When Ir in an interstitial position in diamond cubic silicon (charge 0, spin 1/2, about Cs symmetry, nucleus: Si with 4 Si at 2.35 to 2.37 Å, 3.8 Å from the atom with the most spin, mean of 2 alike) is calculated with DFT-HSE06, the spin-up minus spin-down electron count in the atom's Voronoi cell is 0.015 electrons, the PAW-sphere s spin population of the atom is 0.002 electrons and the atomic p spin population ρ_p (PAW sphere) is 0.006 electrons.